Simulation summary

Within DFT-r2SCAN, Mg3B2I12 (P-3) is found to have a D_calc of 3.97 g/cm3, an E_compound − E_competing phases of 1 meV atom⁻¹ and an E_coh of 2.61 eV/atom.
Within r2SCAN+rVV10, SiN2O7 (No. 2) is found to have a D_calc of 2.24 g/cm3, an E_compound − E_competing phases of 29 meV atom⁻¹ and an E_coh of 4.47 eV/atom.
Within DFT-r2SCAN, Zr2Cr3Si5 (P4/mnc) is found to have a D_calc of 5.47 g/cm3, an E_compound − E_competing phases of 94 meV atom⁻¹, an E_coh of 4.96 eV/atom and a density of states at the Fermi level of 0.44 per eV per atom.
Cu7Te2 (P-3m1) (no spin) was studied in r2SCAN+rVV10, where its D_calc equals 8.01 g/cm3, its E_coh equals 3.80 eV/atom and its density of states at the Fermi level equals 0.239 per eV per atom.
Y3RuSb4 (No. 129) was studied in r2SCAN+rVV10, where its D_calc equals 6.47 g/cm3, its E_compound − E_competing phases equals 184 meV atom⁻¹, its E_coh equals 4.79 eV/atom and its density of states at the Fermi level equals 0.26 per eV per atom.
Ca2Pd2Te (R-3m) was studied in DFT-r2SCAN, where its D_calc equals 5.45 g/cm3, its E_compound − E_competing phases equals 166 meV atom⁻¹ and its E_coh equals 3.96 eV/atom.
Ti2Ni3As4 (No. 186) was studied in r2SCAN+rVV10, where its D_calc equals 6.94 g/cm3, its E_compound − E_competing phases equals 126 meV atom⁻¹, its E_coh equals 4.64 eV/atom and its density of states at the Fermi level equals 0.47 per eV per atom.
La2YRhO6 (No. 7) was studied in r2SCAN+rVV10, where its D_calc equals 6.86 g/cm3, its E_compound − E_competing phases equals 27 meV atom⁻¹ and its E_coh equals 6.68 eV/atom.